Q: What does DFT-r2SCAN give for the point defect P_O in α-beryllia (neutral, 1 unpaired electron)?
A: The on-site spring constant k_min of phosphorus in the most compliant direction is 18.0 eV/Å², the intermediate principal on-site spring constant k_mid of phosphorus is 23.1 eV/Å² and the on-site IFC of P (stiffest axis) is 27.0 eV/Å².

Q: What does DFT-r2SCAN give for the point defect P_B in cubic boron arsenide (charge +2)?
A: The isotropic on-site force constant of P is 17.6 eV/Å².

Q: What does DFT-HSE06 give for the point defect P_Ga in β-gallium(III) oxide in C2/m, No. 12 (tetrahedral Ga site, charge +2)?
A: The on-site spring constant k_min of phosphorus in the most compliant direction is 55.3 eV/Å², the intermediate principal on-site spring constant k_mid of phosphorus is 60.6 eV/Å² and the on-site IFC of P (stiffest axis) is 63.2 eV/Å².

Task: estimate the DFT-PBEsol result for the point defect P_O in rhombohedral ZnInGaO4 (indium gallium zinc oxide) in R3m, No. 160 (ordered model, (3 Ga + 1 Zn)-coordinated O site, charge +1, P relaxed off the site) (remark: its small supercell probably lowers the symmetry).
Answer: on-site spring constant k_min of phosphorus in the most compliant direction 14.5 eV/Å², intermediate principal on-site spring constant k_mid of phosphorus 26.1 eV/Å² and on-site IFC of P (stiffest axis) 27.2 eV/Å²

Task: estimate the DFT-PBEsol result for the point defect P_i in zinc-blende GeSi (ordered model, charge +1) (remark: from a small supercell, whose images affect the defect strongly; the force constants are rough).
Answer: on-site spring constant k_min of phosphorus in the most compliant direction 4.4 eV/Å², intermediate principal on-site spring constant k_mid of phosphorus 8.0 eV/Å² and on-site IFC of P (stiffest axis) 8.0 eV/Å²

Q: What does DFT-PBEsol give for the point defect P_Al in alpha-aluminum oxide (charge -2, P relaxed off the site)?
A: The on-site spring constant k_min of phosphorus in the most compliant direction is 13.6 eV/Å², the intermediate principal on-site spring constant k_mid of phosphorus is 13.6 eV/Å² and the on-site IFC of P (stiffest axis) is 16.5 eV/Å².

Q: What does DFT-HSE06 give for the point defect P_Al in wurtzite aluminum nitride (neutral)?
A: The on-site spring constant k_min of phosphorus in the most compliant direction is 19.9 eV/Å², the intermediate principal on-site spring constant k_mid of phosphorus is 19.9 eV/Å² and the on-site IFC of P (stiffest axis) is 27.0 eV/Å².

Q: What does DFT-PBEsol give for the point defect P_C in 4H-silicon carbide (4H polytype, quasi-cubic (k) C site, charge +1)?
A: The on-site spring constant k_min of phosphorus in the most compliant direction is 24.5 eV/Å², the intermediate principal on-site spring constant k_mid of phosphorus is 24.5 eV/Å² and the on-site IFC of P (stiffest axis) is 25.1 eV/Å².